DFT results

CdCl2-type CoCl2 (R-3m), species: Cl2
functional: r²SCAN+rVV10
−ΔE_rxn for Cl2 uptake: 1.15 eV per molecule
first-step Cl2 uptake by mass: 27.3 %